DFT results

InGaZnO4 (amorphous, low density, 5.53 g/cm³), O atom (bonded to 1 Ga and 2 Zn; to 1 Ga and 3 Zn without the defect; 3.32 Å from the defect) at interstitial H (charge +1; as a hydroxyl; nearest metals In at 2.5 Å, Zn at 2.6 Å, In at 2.6 Å, Zn at 2.7 Å and Ga at 2.9 Å) / r²SCAN (remark: such values missed their lab check; a learned potential made the glass; includes a lasting rearrangement of the glass) / quadrupole coupling C_Q of ¹⁷O: 4.31 MHz / field-gradient asymmetry η: 0.60
alpha-Al2O3 (R-3c), P on O's site, in its lowest form at each charge / r²SCAN (remark: not checked against measurements) / lowest principal value of the elastic dipole (positive if it expands the crystal) (charge -1, Fermi level at the valence band top): 19.9 eV / middle principal value of the elastic dipole (positive if it expands the crystal) (charge -1, Fermi level at the valence band top): 32.7 eV / highest principal value of the elastic dipole (positive if it expands the crystal) (charge -1, Fermi level at the valence band top): 41.4 eV